First-principles data

[r2SCAN] Y2Mn5Co12 (R-3m), (11-23) surface: surface formation energy = 1.83 J/m^2
[r2SCAN] CaBi2Se2F4 (001) surface (#139): surface formation energy = 0.33 J/m^2